Compound, Space group, System, Theory, Surface energy per unit area [J/m²]
MnNi2Pt3, P4/mmm, (111) surface, r²SCAN, 2.18
In2Ni2Ge, "P-3m1, #164", "(11-21)-oriented surface, non-spin-polarized", r²SCAN, 0.83